## rock-salt ZrC in Fm-3m
MS2 results
density of states within about 0.2 eV of the Fermi level: 0.141 states/eV per atom

## Nb2CSe2 in R-3m
r2SCAN+D3(BJ)+SOC results
density of states within about 0.2 eV of the Fermi level: 0.210 states/eV per atom

## AgBaGeIn2 in Imm2
optB86b-vdW results
density of states within about 0.2 eV of the Fermi level: 0.255 states/eV per atom

## C2Fe2La in I4/mmm, +4.5% biaxial strain parallel to (001)
LDA results
density of states within about 0.2 eV of the Fermi level: 0.536 states/eV per atom
energy relative to the unstrained cell: 51.06 meV/atom
mean in-plane stress, positive in tension: 16.02 GPa